DFT results

r²SCAN gives trigonal AlGeP [P3m1] a total magnetic moment per atom of 0.00 μ_B/atom.